{"compound": "double perovskite Ba₂CaTeO₆", "method": "DFT (r2SCAN)", "Ba phonon band center [cm^-1]": 96, "Ca phonon band center [cm^-1]": 263, "Te phonon band center [cm^-1]": 264, "O phonon band center [cm^-1]": 397}
{"compound": "CsUF6", "space_group": "R-3", "method": "r2SCAN+U", "Cs phonon band center [cm^-1]": 58, "U phonon band center [cm^-1]": 127, "F phonon band center [cm^-1]": 253}
{"compound": "KSi", "space_group": "I4₁/acd, no. 142", "method": "DFT (r2SCAN)", "K phonon band center [cm^-1]": 101, "Si phonon band center [cm^-1]": 234}
{"compound": "SrLa2S2F4", "space_group": "I4/mmm", "method": "DFT (r2SCAN)", "Sr phonon band center [cm^-1]": 152, "La phonon band center [cm^-1]": 122, "S phonon band center [cm^-1]": 225, "F phonon band center [cm^-1]": 246}
{"compound": "KCdSb", "space_group": "P4/nmm, no. 129", "method": "r2SCAN+rVV10", "average phonon frequency [cm^-1]": 97, "first-moment Debye temperature [K]": 185, "max. phononic bandgap width [cm^-1]": 0, "phonon zero-point energy EZP [meV atom⁻¹]": 18.0, "specific heat at constant volume at 298 K [kJ/(kg K)]": 0.268}
{"compound": "Ti(SO₃)₂", "space_group": "P2₁/c, no. 14", "method": "r2SCAN+U", "Ti phonon band center [cm^-1]": 302, "S phonon band center [cm^-1]": 491, "O phonon band center [cm^-1]": 448}
{"compound": "MoSi2-type FeAl₂", "space_group": "I4/mmm, no. 139", "method": "DFT (r2SCAN)", "average phonon frequency [cm^-1]": 292, "first-moment Debye temperature [K]": 560, "max. phononic bandgap width [cm^-1]": 0, "phonon zero-point energy EZP [meV atom⁻¹]": 54.3, "specific heat at constant volume at 298 K [kJ/(kg K)]": 0.573}
{"compound": "Mg4Se3S", "space_group": "Pm-3m", "method": "DFT (r2SCAN)", "Mg phonon band center [cm^-1]": 203, "Se phonon band center [cm^-1]": 139, "S phonon band center [cm^-1]": 194}